DFT results

1. neutral Si atom interacting with a neutral Zr atom in vacuum, b = 0 trajectory on the lowest electronic state found, as a function of relative translational energy: scalar-relativistic r2SCAN (remark: not checked against measurements; r2SCAN's free Zr atom has a configuration that isn't the lowest in CCSD(T)) classical turning point at 1 eV 1.783 Å, classical turning point at 3 eV 1.699 Å, classical turning point at 10 eV 1.522 Å, classical turning point at 30 eV 1.293 Å, classical turning point at 100 eV 1.022 Å
2. H2O adsorbed on Rh(111) already carrying 6.0 Cl adatoms per square nanometre, periodic surface cell of 1.01 square nanometres: optB88-vdW//rev-vdW-DF2 (remark: the same calculation in rev-vdW-DF2 missed its lab check on clean surfaces) E_ads (negative if bound) -0.72 eV, ΔΔE_ads vs. clean surface (positive = weaker binding) -0.20 eV
3. cubic Al2Sc (Fd-3m), point defect Sc_Al: PBEsol + dilute-defect thermodynamics (remark: not checked against measurements) Arrhenius formation energy at 300 °C at exact stoichiometry 1.42 eV, effective defect formation energy E_f,eff from the local Arrhenius slope of concentration at 300 °C, off-stoichiometric with 0.2 at.% excess Al 2.84 eV, effective defect formation energy E_f,eff from the local Arrhenius slope of concentration at 300 °C, off-stoichiometric with 0.2 at.% excess Sc 0.00 eV
4. Al2O3 on cation-terminated In0.5Ga0.5As(001), Al atom (bonded to 5 O at 1.79 to 1.91 Å; 5.5 Å into the amorphous Al2O3 from the interface) in a stack: PBEsol ΔSCF on HSE06 geometries (remark: atoms' shifts narrowly missed their lab check; one small model of the interface; the alloy is an ordered stand-in; the frozen core made Al's shifts 12% off in test molecules) Al 2p binding energy shift relative to the average inside the amorphous Al2O3 -0.01 eV, initial-state shift ΔEB of the Al 2p level relative to its mean in the interior of the amorphous Al2O3 -0.04 eV, final-state part of the Al 2p CLS (vs. a-Al2O3 interior mean) 0.03 eV
5. CH3C(C)C(CH2)CH2(ads) → CH3C(C)C(CH)CH2(ads) + H(ads) on the Ru(10-15) surface: RPBE//rev-vdW-DF2 activation energy from the adsorbed reactant 1.04 eV
6. monoclinic ZrO2(-111), hydroxylated (4.5 bridging OH per nm²), MoCl5 adsorbed on a full inhibitor layer of butylphosphonic acid (bound by BuPO3H2 + OH* → PC4H10O3* + H2O; 4.5 per nm²), less one molecule per cell,, 1.33 nm² periodic slab model: HSE06-D3(BJ)//r2SCAN+rVV10 (remark: not checked against measurements; the reference layer relaxed to a lower form) molecular adsorption energy, E(surface + molecule) − E(surface) − E(molecule) -0.83 eV
7. zinc impurity at the CSL Σ5 (210)[001] symmetric tilt boundary in fcc copper, 1 solute atom per 0.86 nm²: r2SCAN meta-GGA (remark: this method missed its lab check) ΔE_seg for the most stable segregation site, bulk Cu substitutional reference (negative = attractive) -0.16 eV
8. organosilicate glass (SiCOH) with one methyl group to three Si (modelled as Si30C10O55H30), reaction Si-CH3 + H2O → Si-OH + CH4 of one molecule with one Si-CH3 bond, at one 1.83 Å bond picked for a low transition state, with the attacked Si bonded to 3 O and 1 C, and the leaving C to 3 H and 1 Si at angles of 110°, 111° and 112° to the bond: transition-state theory on r2SCAN+rVV10 (remark: not checked against measurements; the glass is a bond-switching model; no tunnelling or back reaction) common logarithm of the preexponential factor A in s⁻¹ (T = 25 °C, zero-point contribution included) 14.7, log10 of the rate constant in s⁻¹ from the pre-reaction complex at 400 °C 2.7, log10 of the reaction rate per bond in s⁻¹ at 400 °C, in equilibrium with the gas at 1 bar -5.6, common logarithm of the preexponential factor A in s⁻¹ (T = 400 °C, zero-point contribution included) 13.4, log10 of the rate constant in s⁻¹ from the pre-reaction complex at 900 °C 6.8, log10 of the reaction rate per bond in s⁻¹ at 900 °C, in equilibrium with the gas at 1 bar -1.0
9. Ba5Al5Pb (P-6m2), r2SCAN structure: DFT (PBEsol) (ρ₀λ)_a, constant mean free path 44.7 ×10⁻¹⁶ Ω m², ρ₀λ product along c (constant mean free path approximation) 36.3 ×10⁻¹⁶ Ω m², resistivity times electron mean free path (same λ for all states, from the directional mean of the conductivity) 41.5 ×10⁻¹⁶ Ω m²
10. reaction [MoO4]²⁻ + C6H6O ⇌ [MoO3(C6H5O)(OH)]²⁻ in aqueous solution, ligand, in any protonation state: phenolate: r2SCAN-D4/SMD//B3LYP-D4 with no outer waters (remark: not checked against measurements, and ωB97M-V/SMD's mean absolute error on binding constants is 8.1 log units) base-10 logarithm of the equilibrium constant at 25 °C -9.6
11. product complex of the gas-phase reaction Hf(CH3O)3Cp + SiH3OH → Hf(OSiH3)(CH3O)2Cp + CH3OH, singlet; second reactant: a molecular model of a lone silanol, in its smallest model; surface modeled: silica: PBE0-D3(BJ)//ωB97X-D3(BJ) (remark: not checked against measurements) H(298 K) − ΣH(free reactants, 298 K) -57.0 kJ mol⁻¹
12. cubic PtAl2 (platinum dialuminide) (Fm-3m), point defect N_i: RPBE (remark: not checked against measurements) ΔEf relative to the most stable N site (Pt-rich limit set by E_f = 0 for a native defect) 0.16 eV, ΔEf relative to the most stable N site (Al-rich limit set by E_f = 0 for a native defect) 1.57 eV, ΔEf relative to the most stable N site (midpoint chemical potentials) 0.86 eV